First-principles data

Within r²SCAN, BaCoCm2S5 (I4/mcm) is found to have a magnitude of the Co quadrupole coupling constant of 44.0 MHz and a highest NQR transition frequency for Co of 9.44 MHz.
Mn3Cr2Sb(PO4)6 (P1) was studied in r2SCAN+U, where its electron occupation of the 5p subshell per antimony atom equals 1.1, its normalized first moment of the occupied Sb 5p projected density of states about the VBM equals -8.67 eV, its electron occupation of the 3p subshell per phosphorus atom equals 1.0, its normalized first moment of the occupied P 3p projected density of states about the VBM equals -6.71 eV, its electron occupation of the 2p subshell per oxygen atom equals 5.0 and its normalized first moment of the occupied O 2p projected density of states about the VBM equals -4.62 eV.
KAu2SbS4 (I222) was studied in r2SCAN+rVV10, where its hole eff. mass (b direction) equals 0.39 m0, its effective hole mass along the crystallographic c axis equals 0.65 m0 and its hole effective mass along [100] equals 1.8 m0.
MnAu14Al (P4/mmm) was studied in r²SCAN, where its Mn 3d partial density of states at the Fermi level per eV per Mn atom equals 0.28, its Au 5d partial density of states at the Fermi level per eV per Au atom equals 0.096 and its Al 3p partial density of states at the Fermi level per eV per Al atom equals 0.45.
In5I6 (C2/m) was studied in r2SCAN+rVV10, where its electron occupation of the 5s subshell per indium atom equals 1.8, its occupied In 5s band center relative to the Fermi level equals -3.41 eV, its electron occupation of the 5p subshell per indium atom equals 1.1, its electron occupation of the 5p subshell per iodine atom equals 5.2 and its occupied I 5p band center relative to the Fermi level equals -2.85 eV.
La2Co2Sn2C (C2/m) was studied in r²SCAN, where its average imaginary part of the interband relative permittivity (800–2500 nm) equals 22.
Ba2(NO3)(OH)3 (P-62m) was studied in r²SCAN, where its magnitude of the N quadrupole coupling constant equals 0.188 MHz, its highest NQR transition frequency for N equals 0.141 MHz, its electric field gradient (EFG) Vzz at hydrogen nuclei equals 4.56 ×10²¹ V/m², its electric field gradient asymmetry η at the hydrogen nucleus equals 0.00, its magnitude of the H quadrupole coupling constant equals 0.315 MHz and its highest NQR transition frequency for H equals 0.236 MHz.
Zr2CoRhAs2 (Pm) was studied in r²SCAN, where its ΔEf equals -1.01 eV atom⁻¹.
Sr6Ru3O14 (P3) was studied in r²SCAN, where its ⟨V_Bader⟩(Sr) equals 17.0 Å³, its ⟨V_Bader⟩(Ru) equals 11.9 Å³ and its ⟨V_Bader⟩(O) equals 15.7 Å³.
Within r²SCAN, La3Rh2PtIn3 (P-62m) is found to have an electric field gradient (EFG) Vzz at indium nuclei of 2.58 ×10²¹ V/m², an electric field gradient asymmetry η at the indium nucleus of 0.05, a magnitude of the In quadrupole coupling constant of 48.2 MHz and a highest NQR transition frequency for In of 8.03 MHz.
Ca3Ru4Ge4 (I-43m) was studied in r²SCAN, where its spectral reflectance R(λ) at 450 nm equals 36 %, its spectral reflectance R(λ) at 550 nm equals 45 %, its spectral reflectance R(λ) at 633 nm equals 43 % and its spectral reflectance R(λ) at 650 nm equals 43 %.
Within r2SCAN+rVV10, Ga2SbTe4Cl7 (P21/c) is found to have a ΔEf of -0.91 eV atom⁻¹.